compound, space group, functional, ΔH_f [eV per atom]
orthorhombic TiWAl, Fmm2, HSE06, -0.17